gaseous IrCp(vtms)⁺, doublet, cation of: (cyclopentadienyl)(vinyltrimethylsilane)iridium | ωB97X-D3(BJ) | Hirshfeld charge on the Ir atom: 0.27 e | Hirshfeld charge on the cyclopentadienyl ligand: 0.36 e | Hirshfeld charge on the vinyltrimethylsilane ligand: 0.37 e | Hirshfeld spin population on the Ir atom: 0.46 | Hirshfeld spin population on the cyclopentadienyl ligand: 0.23 | Hirshfeld spin population on the vinyltrimethylsilane ligand: 0.31